Calculations on β-brass (CuZn) in Pm-3m (-1% biaxial strain in the (111) plane) with DFT (LDA) yield a calculated band gap of 0.00 eV. Experiment gives unstrained CuZn (Pm-3m) a band gap of 0 eV (metallic, no gap).